Calculations on atomic H adsorbed on Ru(0001) precovered with 1.9 cod per nm² (1.59 nm² cell, cod: 1,5-cyclooctadiene) with rev-vdW-DF2 (remark: this method missed its lab check on clean surfaces; the clean surface's cell may differ in width) yield a change in adsorption energy relative to the clean surface (positive = weaker binding) of 0.12 eV.

With RPBE//rev-vdW-DF2, we obtain for IrF₆ adsorbed on Si-terminated IrSi(011) (b < a < c) precovered with 5.1 F nm⁻² (1.57 nm² of surface per periodic cell) (remark: the same calculation in rev-vdW-DF2 missed its lab check on clean surfaces; an adsorbed state may be short-lived; it may split as it lands) a change in adsorption energy relative to the clean surface (positive = weaker binding) of 3.30 eV.

Calculations on the Ir(acac)3 adsorbate on the (111) face of Ir bearing an adlayer of 15.5 zinc atoms per square nanometer (1.61 nm² cell, acac: acetylacetonate) with RPBE//rev-vdW-DF2 (remark: the same calculation in rev-vdW-DF2 missed its lab check on clean surfaces; the clean surface was searched harder than the layer; it binds differently on the clean surface) yield a change in adsorption energy relative to the clean surface (positive = weaker binding) of -1.28 eV.

Calculations on RhCl(PF3)2 adsorbed on Rh(111) precovered with 5.1 O per nm² (1.57 nm² cell) with rev-vdW-DF2 (remark: this method missed its lab check on clean surfaces; it may split as it lands) yield a change in adsorption energy relative to the clean surface (positive = weaker binding) of 0.67 eV.

With RPBE//rev-vdW-DF2, we obtain for SiH₃SiH₂SiH₂_ad on the CoSi(100) facet terminated by both Co and Si and already bearing CH₂CHCH₂ at a surface density of 3.4 nm⁻² (1.17 nm² of surface per periodic cell) (remark: the same calculation in rev-vdW-DF2 missed its lab check on clean surfaces; the layer rearranges into a higher form than its reference, and a lower one may exist; an adsorbate has partly split; an adsorbed state may be short-lived) a change in adsorption energy relative to the clean surface (positive = weaker binding) of 2.71 eV.

Calculations on MoO2I2 adsorbed on Mo(321) precovered with 12.6 NH per nm² (1.11 nm² cell) with rev-vdW-DF2 (remark: this method missed its lab check on clean surfaces; it may split as it lands; the clean surface was searched harder than the layer) yield a change in adsorption energy relative to the clean surface (positive = weaker binding) of 3.00 eV.

With optB88-vdW//rev-vdW-DF2, we obtain for SiH₃Cl on Si-terminated NbSi₂(101̄2) with a preadsorbed CH₃ density of 7.8 × 10¹⁴ cm⁻² (1.53 nm² of surface per periodic cell) (remark: the same calculation in rev-vdW-DF2 missed its lab check on clean surfaces; the surface itself rearranges; the layer rearranges into a higher form than its reference, and a lower one may exist; an adsorbed state may be short-lived; may include a further rebuilding of the surface) a change in adsorption energy relative to the clean surface (positive = weaker binding) of 0.69 eV.

Calculations on Al(CH3)3 adsorbed on Al-terminated θ-CuAl2(001) precovered with 1.1 iPr-amd per nm² (1.83 nm² cell, iPr-amd: N,N'-diisopropylacetamidinate) with RPBE//rev-vdW-DF2 (remark: the same calculation in rev-vdW-DF2 missed its lab check on clean surfaces; the clean surface's cell may differ in width) yield a change in adsorption energy relative to the clean surface (positive = weaker binding) of 0.49 eV.

Calculations on Al(C₂H₅)₃_ad on the Al₃Sc(111) facet terminated by both Al and Sc and already bearing N(CH₃)₂ at a surface density of 3.4 nm⁻² (1.16 nm² of surface per periodic cell) with r2SCAN+rVV10//rev-vdW-DF2 (remark: the same calculation in rev-vdW-DF2 missed its lab check on clean surfaces; it binds differently on the clean surface) yield a change in adsorption energy relative to the clean surface (positive = weaker binding) of 0.86 eV.

Calculations on SiH4 adsorbed on Si-terminated Mo3Si(110) precovered with 8.9 Si per nm² (1.35 nm² cell) with optB88-vdW//rev-vdW-DF2 (remark: the same calculation in rev-vdW-DF2 missed its lab check on clean surfaces; it binds differently on the clean surface) yield a change in adsorption energy relative to the clean surface (positive = weaker binding) of 0.91 eV.

Calculations on atomic Co adsorbed on Al/Co-terminated CoAl(110) precovered with 2.2 I per nm² (0.91 nm² of surface per periodic cell) with r2SCAN+rVV10//rev-vdW-DF2 (remark: the same calculation in rev-vdW-DF2 missed its lab check on clean surfaces; the energy of spin polarization is rev-vdW-DF2's; the program warned about an electronic state; the slab's lower magnetic state isn't used) yield a change in adsorption energy relative to the clean surface (positive = weaker binding) of 0.04 eV.

Calculations on SiHI₂ adsorbed on (112)-oriented, Si-terminated tetragonal WSi₂ after prior adsorption of 5.6 I atoms/nm² (1.24 nm² of surface per periodic cell) with r2SCAN+rVV10//rev-vdW-DF2 (remark: the same calculation in rev-vdW-DF2 missed its lab check on clean surfaces; the surface itself rearranges; the layer rearranges into a higher form than its reference, and a lower one may exist; an adsorbed state may be short-lived; the layer has a lower arrangement that the search missed; may include a further rebuilding of the surface) yield a change in adsorption energy relative to the clean surface (positive = weaker binding) of 1.43 eV.